Within rev-vdW-DF2, one tungsten atom incorporated at the ruthenium lattice site 2.2 Å below the ruthenium/silicon-terminated (110) surface of RuSi with the CsCl-type structure is found to have a W z-coordinate relative to the top atoms of the clean slab (positive towards vacuum) of -2.21 Å, a W displacement from the ideal lattice site of 0.01 Å, a closest tungsten–silicon contact distance of 2.50 Å, a closest tungsten–ruthenium contact distance of 2.95 Å, a Bader charge of the tungsten atom of 0.02 e and a maximal displacement magnitude among host atoms of 0.07 Å.
Tris(dimethylamino)silane adsorbed on methylated a-SiO$_{2}$ (SiOCH model) with 2.8 Si-CH$_{3}$ and 1.4 OH per nm² (1.45 nm² cell) was studied in transition-state theory on rev-vdW-DF2//r2SCAN+rVV10 (remark: not checked against measurements; one patch of a glass that a learned potential made; the slab may have a lower form), where its Arrhenius activation energy E$_{a}$,des for desorption of the intact molecule, T = 250 °C equals 0.71 eV, its log10 of the molecular desorption rate constant in s⁻¹ at 150 °C equals 10.0, its log10 of the molecular desorption rate constant in s⁻¹ at 250 °C equals 11.6 and its log10 of the molecular desorption rate constant in s⁻¹ at 350 °C equals 12.7.